Computed values

| compound | space group | case | functional | remark | result |
|---|---|---|---|---|---|
| trigonal Hf1 P1 Ti1 | No. 157 | neutral vacant Ti site, calculated in a cell of 27 atoms | PBEsol | - | mean density of states in a window of roughly ±0.4 eV centred on E_F 0.573 states/eV per atom |
| L12 VCo3 | - | - | MACE-MPA-0 (machine-learned potential) | - | enthalpy of formation -0.17 eV per atom |
| orthorhombic Ag1 S1 Se2 Sr1 Y1 | No. 63 | - | MS1 | doubtful: it includes the strain energy of another functional's geometry | enthalpy of formation -1.66 eV per atom |
| Rb2PoCl6 | I4/m | V substituting for Po, 1 in 4 | DD-r2SCANH | - | calculated E_gap (HOMO-LUMO) 3.465 eV; M_tot per cell 1 Bohr magnetons; highest spin magnetic moment among all atomic sites 1.064 Bohr magnetons |
| Ti2Ni2Cu2InAl | P-4m2 | - | HSEsol | - | mean density of states in a window of roughly ±0.4 eV centred on E_F 0.353 states/eV per atom |
| rhombohedral C7 Si6 Sn1 | No. 146 | - | HLE17 | - | calculated widest DOS gap near the Fermi level E_F 2.323 eV; calculated E_gap (HOMO-LUMO) 2.323 eV |
| WRu3Al2 | - | (110) film, about 8 Å thick ({110} on the underlying cubic axes) | r²SCAN | - | mean density of states in a window of roughly ±0.2 eV centred on E_F 0.562 states/eV per atom |
| hexagonal S1 Zr2 | No. 194 | Sn dopant on a Zr site, substitution level 1/16 | OFR2 | doubtful: it includes the strain energy of another functional's geometry | substitutional energy 0.96 eV |
| (100)-oriented orthorhombic Pt1 Rh2 surface | No. 62 | 8.1 Å thick film | HSE12s | - | mean density of states in a window of roughly ±0.2 eV centred on E_F 0.912 states/eV per atom |
| orthorhombic Al2 Ba2 Zn1 | No. 71 | - | EV93 | - | mean density of states in a window of roughly ±0.2 eV centred on E_F 0.845 states/eV per atom |
| rhombohedral Cd2 Hg2 Se3 Te1 | No. 160 | S dopant on a Te site, substitution level 1/4 | HSE06 | - | calculated widest DOS gap near the Fermi level E_F 0.313 eV; calculated E_gap (HOMO-LUMO) 0.313 eV |
| CuAl2O4 spinel | - | neutral vacant Cu site, calculated in a cell of 28 atoms | M06-SX | - | M_tot per cell 1.003 Bohr magnetons; highest spin magnetic moment among all atomic sites 0.852 Bohr magnetons |
| Ir4Pt4CuNi5 | P-1 | - | PBEsol | - | average volume per atom 13.0 Å^3/atom |
| hexagonal Hf5 Pt3 | No. 193 | neutral Hf antisite on the Pt site, 32-atom host supercell, Pt-rich regime | HSE06 | doubtful: it includes the strain energy of another functional's geometry | E_f 5.74 eV |
| tetragonal Ni1 Pt1 Rh1 W1 | No. 119 | - | PBEsol | - | elastic stiffness c13 237.7 GPa; elastic stiffness c33 464.3 GPa; elastic stiffness c44 170.6 GPa; Poisson's ratio (Hill) 0.301; longitudinal wave velocity of the polycrystalline aggregate 5.466 km/s; polycrystalline shear wave velocity 2.918 km/s |
| (10-10)-oriented hexagonal Cu2 Ga1 Zr1 surface | No. 194 | 10.8 Å thick film | LDA | doubtful: it includes the strain energy of another functional's geometry | E_surf 2.36 J m-2 |